Simulation summary

gaseous AsH2Br, name: bromoarsine
functional: B2GP-PLYP-D3(BJ)//ωB97X-D3(BJ)
remark: not checked against measurements
adiabatic ionization energy: 9.58 eV
adiabatic electron affinity: 1.06 eV
VDE of the anion: 2.29 eV

gaseous SeH(CF3), name: hydrido(trifluoromethyl)selenium
functional: r²SCAN-D4//ωB97X-D3(BJ)
remark: not checked against measurements
adiabatic ionization energy: 9.84 eV
adiabatic electron affinity: 0.37 eV
VDE of the anion: 2.04 eV

gaseous Rh(O2CH)2, name: bis(formato)rhodium
functional: PBE0-D3(BJ)//ωB97X-D3(BJ)
remark: not checked against measurements; a ground state's spin is unsure
adiabatic ionization energy: 9.23 eV

gaseous CHF2CF2, name: 1,1,2,2-tetrafluoroethyl radical
functional: CCSD(T)//ωB97X-D3(BJ)
adiabatic ionization energy: 8.90 eV
adiabatic electron affinity: 1.64 eV

gaseous AsCl3, name: arsenic trichloride
functional: B2GP-PLYP-D3(BJ)//ωB97X-D3(BJ)
remark: not checked against measurements
adiabatic ionization energy: 10.33 eV
adiabatic electron affinity: 1.78 eV
VDE of the anion: 3.79 eV

gaseous GeFBr, name: bromofluorogermylene
functional: B2GP-PLYP-D3(BJ)//ωB97X-D3(BJ)
remark: not checked against measurements
adiabatic ionization energy: 10.32 eV
vertical EA: 0.97 eV
adiabatic electron affinity: 1.21 eV
VDE of the anion: 1.40 eV

gaseous BFCl, name: chlorofluoroboron
functional: r²SCAN-D4//ωB97X-D3(BJ)
adiabatic ionization energy: 8.02 eV

gaseous As(iPr)Cl2, name: dichloro(isopropyl)arsine
functional: r²SCAN-D4//ωB97X-D3(BJ)
remark: not checked against measurements
adiabatic ionization energy: 8.80 eV
adiabatic electron affinity: 1.51 eV
VDE of the anion: 3.26 eV

gaseous H2O, name: water
functional: ωB97M-V//ωB97X-D3(BJ)
remark: not checked against measurements
adiabatic ionization energy: 12.48 eV

gaseous Ir(NMe3), name: (trimethylamine)iridium
functional: ωB97M-V//ωB97X-D3(BJ)
remark: not checked against measurements
IE_ad (rearranged cation structure): 5.95 eV

gaseous IrOI2, name: diiodooxoiridium
functional: B2GP-PLYP-D3(BJ)//ωB97X-D3(BJ)
remark: not checked against measurements; a ground state's spin is unsure
adiabatic ionization energy: 8.48 eV

gaseous butyrolactone, name: γ-butyrolactone
functional: r²SCAN-D4//ωB97X-D3(BJ)
adiabatic ionization energy: 9.66 eV